{"formula": "Cd2MgS3", "sg": "Cmc21, No. 36", "case": "(100)-oriented surface, 6.1-Å-thick slab", "xc": "HSEsol+SOC", "remark": "doubtful: it includes the strain energy of another functional's geometry", "surface energy [J/m²]": 0.5}
{"formula": "CuIn4", "sg": "P4/nbm, No. 125", "case": "(001)-oriented surface, 5.8-Å-thick slab", "xc": "MACE-MPA-0 (machine-learned potential)", "surface energy [J/m²]": 0.4}
{"formula": "AlPt2", "sg": "Pnma, No. 62", "case": "(100)-oriented surface, 8.1-Å-thick slab", "xc": "r2SCAN+SOC", "remark": "doubtful: it includes the strain energy of another functional's geometry", "surface energy [J/m²]": 2.0}
{"formula": "Ag2Cu7", "sg": "R-3, No. 148", "case": "(11-20)-oriented surface, 6.8-Å-thick slab", "xc": "r²SCAN", "surface energy [J/m²]": 1.4}
{"formula": "CoSiZr", "sg": "P21/m, No. 11", "case": "(010)-oriented surface, 3.8-Å-thick slab", "xc": "SG4", "remark": "doubtful: it includes the strain energy of another functional's geometry", "surface energy [J/m²]": 2.6}
{"formula": "CrV", "sg": "Imma, No. 74", "case": "(110)-oriented surface, 3.5-Å-thick slab", "xc": "LDA", "remark": "doubtful: it includes the strain energy of another functional's geometry", "surface energy [J/m²]": 3.6}
{"formula": "N4Sc4Ti", "sg": "I4/m, No. 87", "case": "(100)-oriented surface, 3.5-Å-thick slab", "xc": "HSE", "remark": "doubtful: it includes the strain energy of another functional's geometry", "surface energy [J/m²]": 1.7}
{"formula": "Ga2AlAsTe3", "sg": "Cm", "case": "(010) surface, 4.1 Å film", "xc": "HSE", "surface energy [J/m²]": 0.3}